First-principles data

Experiment gives Ca2InN (orthorhombic) a density of 3.915 g/cm³ (single crystal, 160 K, X-ray density from lattice parameters). According to r²SCAN, Ca₂InN (No. 63) has a crystal density of 3.95 g/cm^3, an energy above the convex hull of competing phases of -19 meV/atom, a cohesive energy of the solid of 3.68 eV/atom and an electronic DOS g(E_F) of 0.28 per eV per atom.

At the PBEsol level, CaMgPd2H6 (R32) shows a crystal density of 5.00 g/cm^3 and an electronic DOS g(E_F) of 0.12 per eV per atom.

As measured, AgTaO3 (perovskite type) has a density of 9.244 g/cm³ (X-ray cell volume). According to r²SCAN, silver tantalate (AgTaO₃) (No. 167) has a crystal density of 9.23 g/cm^3, an energy above the convex hull of competing phases of -1 meV/atom and a cohesive energy of the solid of 6.10 eV/atom.

According to PBEsol, Pd2AgH (P-3m1) has a crystal density of 11.16 g/cm^3 and an electronic DOS g(E_F) of 0.28 per eV per atom.

At the r²SCAN level, ScHfZr₂ (No. 187) shows a crystal density of 7.18 g/cm^3, an energy above the convex hull of competing phases of 34 meV/atom, a cohesive energy of the solid of 5.43 eV/atom and an electronic DOS g(E_F) of 1.06 per eV per atom.

Measurements on GeSb2Te4 (R-3m) find a density of 6.467 g/cm³ (stable, layered, calculated from lattice parameters). According to r2SCAN+rVV10, hexagonal GST124 has a crystal density of 6.33 g/cm^3, an energy above the convex hull of competing phases of 8 meV/atom and a cohesive energy of the solid of 2.91 eV/atom.

According to PBE, Th₆Pd₅Au₃ (No. 146) has a crystal density of 12.60 g/cm^3, an energy above the convex hull of competing phases of 4 meV/atom, a cohesive energy of the solid of 5.44 eV/atom and an electronic DOS g(E_F) of 0.85 per eV per atom.

According to r2SCAN+D4, tetrachloromethane (CCl₄) (No. 217) has a crystal density of 1.84 g/cm^3.

At the PBEsol level, Mg2NiPd (Fm-3m) shows a crystal density of 6.06 g/cm^3 and an electronic DOS g(E_F) of 0.56 per eV per atom.

According to r2SCAN+rVV10, KH₂Cl₃ (No. 59) has a crystal density of 1.81 g/cm^3, an energy above the convex hull of competing phases of 18 meV/atom and a cohesive energy of the solid of 2.78 eV/atom.

At the PBEsol level, Cs₂Mo₃Te₃ (No. 187) shows a crystal density of 6.25 g/cm^3 and an electronic DOS g(E_F) of 0.45 per eV per atom.

When GeO2 (phase not stated) is measured, the cohesive energy is 5.01 eV per atom (heats of formation). When GeO2 (tetragonal, P42/mnm) is measured, the density is 6.3 g/cm³. According to r2SCAN+rVV10, germania (GeO₂) (No. 119) has a crystal density of 3.48 g/cm^3, an energy above the convex hull of competing phases of 152 meV/atom and a cohesive energy of the solid of 5.00 eV/atom.